compound, space group, functional, stiffness matrix element C33 [GPa], stiffness matrix element C44 [GPa], Poisson's ratio (Hill), aggregate compressional wave velocity V_P [km/s], v_t (polycrystal) [km/s], Debye temperature Θ_D from the average sound velocity [K]
TiCu2As2, P-3m1, HSE06, 177.1, 61.62, 0.302, 5.235, 2.789, 367.9
OsKCsO4, I-4, PBEsol, 20.01, 2.54, 0.383, 2.294, 0.999, 114.6
Al6N5P, P31m, PBEsol, 318.4, 87.34, 0.264, 9.841, 5.570, 811.8
W5Al, P4/mmm, PBEsol, 316.8, 87.27, 0.345, 4.789, 2.331, 312.7